| Formula | System | Method | Remark | C 1s BE (vs. E_vac of the adsorbate-free surface, one-point calibration to experiment) [eV] |
|---|---|---|---|---|
| amorphous SiO2 with 4.1 OH per nm² | C atom (in a molecule with no bond to the surface; bonded to N and 2 C; C-N 1.37 Å, C-C 1.40 to 1.41 Å) of intact adsorbed benzotriazole, coverage 0.69 per nm² | HSE06 ΔSCF on r2SCAN+rVV10 geometries | its lab check passed, but had no case like this; one small patch, and a learned potential made the glass; the surface is metastable, as it has a lower form | 291.20 |